DFT results

Crystal	Space group	Case	experiment	Method	Result
NiGdSi	P-6m2, no. 187	-	-	r²SCAN	mass per unit volume 7.27 g/cm3; signed distance to the hull of all other phases (positive above) 25 meV per atom; cohesive energy E_c 5.20 eV atom⁻¹; DOS at the Fermi level 0.81 per eV per atom
CoTlF6	P-1, no. 2	-	-	r2SCAN+U	mass per unit volume 5.80 g/cm3; signed distance to the hull of all other phases (positive above) 22 meV per atom
Li2GeTeO6	R3, no. 146	-	-	r²SCAN	mass per unit volume 4.96 g/cm3; signed distance to the hull of all other phases (positive above) -19 meV per atom; cohesive energy E_c 4.38 eV atom⁻¹
InPt2Y	R-3m, no. 166	spin-restricted	-	r²SCAN	mass per unit volume 12.30 g/cm3; cohesive energy E_c 5.47 eV atom⁻¹; DOS at the Fermi level 0.44 per eV per atom
Bi2O3	Cmc21	-	Bi2O3 (P21/c): cohesive energy 3.61 eV per atom (heats of formation); Bi2O3 (α (bismite), P21/c): density 9.371 g/cm³ (298 K, X-ray density)	r²SCAN	mass per unit volume 9.39 g/cm3; signed distance to the hull of all other phases (positive above) 115 meV per atom; cohesive energy E_c 3.79 eV atom⁻¹
Zr2Mg	I4/mmm, no. 139	-	-	r²SCAN	mass per unit volume 4.92 g/cm3; signed distance to the hull of all other phases (positive above) -3 meV per atom; cohesive energy E_c 4.37 eV atom⁻¹; DOS at the Fermi level 0.77 per eV per atom
Al3Ni2FeY3	P-62m, no. 189	-	-	r²SCAN	mass per unit volume 5.22 g/cm3; signed distance to the hull of all other phases (positive above) 61 meV per atom; cohesive energy E_c 4.57 eV atom⁻¹; DOS at the Fermi level 0.69 per eV per atom
BiLiTe2	P63mc, no. 186	-	-	r2SCAN+rVV10	mass per unit volume 6.67 g/cm3; signed distance to the hull of all other phases (positive above) 7 meV per atom; cohesive energy E_c 2.90 eV atom⁻¹